First-principles data

Mn-Ga compound Mn$_5$Ga [#65], (010) surface
functional: RPBE
remark: relaxed again to a c axis 7% shorter than its try's
RPBE adsorption energy of H: -0.85 eV
RPBE adsorption energy of CH$_3$: 0.07 eV
ΔE_H* − ΔE_CH$_3$* from RPBE: -0.92 eV

Hf$_3$Al$_3$C$_5$ (hafnium aluminum carbide) [#194]
functional: DFT-PBEsol
cell volume per atom: 12 Å3/atom